Crystal; Symmetry; System; Method; Remark; Result
ZnCd5S4Se2; #25; Cd-site In (next to 2 S and 2 Se), substituted fraction x = 1/20; DFT (LDA); doubtful: it includes the strain energy of another functional's geometry; substitution energy 0.6 eV
IrZr2P; #11; (001) slab, 21.2 Å slab; DFT-r2SCAN; -; surface energy 1.9 J/m²
Al2Pt3La; #191; -; DFT-r2SCAN; -; "lattice constant a 5.638 Å; lattice constant c 3.955 Å"
Cd6S5Se; #146; neutral Se antisite on the S site (site 1 of 3), 24 atoms per supercell; r2SCANh; -; "calculated widest gap near the Fermi level 2.064 eV; calculated gap between filled and empty levels 2.064 eV"
Al4Ca5; #12; Al-site Sn (next to 1 Al), substituted fraction x = 1/16; DFT (LDA); -; density of states within about 0.4 eV of the Fermi level 0.730 states/eV per atom
ZnRhZrMg; #216; neutral Rh antisite on the Zr site, 32 atoms per supercell; DFT-r2SCAN; -; density of states within about 0.4 eV of the Fermi level 0.536 states/eV per atom
Mo6C2AsP; #38; -; PET-OMat-S (machine-learned potential); -; volume 13 Å³ per atom
NpPt; Cmcm; -; DFT-HSE06; -; "density of states within about 0.2 eV of the Fermi level 0.539 states/eV per atom; spin polarisation near the Fermi level 16.25 %; largest spin moment on one atom 3.591 μB"